{"compound": "Ru(0001) surface with a monolayer of hydrogen adsorbed at fcc hollow sites", "system": "surface Ru atom (bonded to 2 H and 9 Ru, and to O of the adsorbate; level with the adsorbate-free surface's top heavy atom; one of 3 alike) beside reacted butanal (turned into C4H9O (with H from the slab, on Ru)), coverage = 0.99/nm2", "method": "r²SCAN ΔSCF on r²SCAN+rVV10 geometries", "remark": "its lab check passed, but had no case like this; other products may be lower", "Ru 3d5/2 core-level binding energy relative to E_F (calibrated against one experimental peak) [eV]": 279.98, "Ru 3d5/2 core-level shift with respect to the substrate line [eV]": -0.01, "ΔBE_initial(Ru 3d5/2) vs. substrate peak [eV]": 0.05, "ΔBE_final(Ru 3d5/2) vs. substrate peak [eV]": -0.06}
{"compound": "bare RuAl(110)", "system": "surface Ru atom (bonded to 6 Al and 4 Ru, and to C and Al of the adsorbate; 0.2 Å above the adsorbate-free surface's top heavy atom) beside intact adsorbed AlMe2(OiPr), coverage 1.00 per nm²", "method": "r²SCAN ΔSCF on r²SCAN+rVV10 geometries", "remark": "its lab check passed, but had no case like this; its calibration, in a metal, may not carry over; at best metastable, as a reacted form is lower", "Ru 3d5/2 core-level binding energy relative to E_F (calibrated against one experimental peak) [eV]": 278.86}